Simulation summary

gaseous SeMePh, name: methyl(phenyl)selenium
functional: ωB97M-V//ωB97X-D3(BJ)
Se 4p share of the orbital emptied by vertical ionization: 64 %
C 2p share of the orbital emptied by vertical ionization: 33 %
root-mean-square radius of the orbital emptied by vertical ionization: 2.2 Å